DFT results

| formula | symmetry | system | method | result |
|---|---|---|---|---|
| CsSn$_2$(AsO$_4$)$_3$ | R$\bar{3}$c | - | r2SCAN shifted to the HSE06 gap | RI at 589 nm (polarization ⊥ c) 1.73; index of refraction along c at a wavelength of 589 nm 1.76 |
| Y$_3$Pt$_2$Zn$_3$ | P$\bar{6}$2m | - | r²SCAN | volume-specific absorption cross-section σ$_{abs}$/V of a small sphere in H₂O (400–700 nm) 22 μm²/μm³; volume-specific absorption cross-section σ$_{abs}$/V of a small sphere in H₂O (700–1350 nm) 4.9 μm²/μm³ |
| Ir$_2$Cu$_3$ | R$\bar{3}$m | - | r²SCAN | number of 5d electrons per iridium atom in filled states 8.0; Ir 5d-band center vs. E$_F$ (occupied states) -3.35 eV; number of 3d electrons per copper atom in filled states 9.7; Cu 3d-band center vs. E$_F$ (occupied states) -2.78 eV |
| Ba$_4$AlAs$_4$ | P4$_2$/nmc | - | r2SCAN+rVV10 | average QTAIM charge of Ba 1.32 e; average QTAIM charge of Al 1.88 e; average QTAIM charge of As -1.79 e |
| CaPt$_5$Si$_2$ | Immm | - | r²SCAN | elastic constant C$_{44}$ 58.4 GPa; elastic constant C$_{55}$ 113 GPa; elastic constant C$_{66}$ 73.2 GPa |
| MgOsF$_6$ | R$\bar{3}$ | - | r²SCAN | atomic volume 12.7 Å³/atom |
| La2Ir4Ge3As | P-4m2 | 193Ir Mössbauer spectrum | r²SCAN | mean IS (vs. metallic Ir) -0.02 mm/s |
| Sc2Mn3Si | P63/mmc | - | r²SCAN | unscreened Drude ħω_p 2.22 eV; energy of the lowest-lying plasmon 16.04 eV; plasmonic FOM (−Re ε/Im ε) at 633 nm 0.02; absorptance averaged over the solar spectrum in the opaque limit 45 %; VLT (10 nm film) 27 %; average interband dielectric loss factor ε″ over the 800–2500 nm band 33 |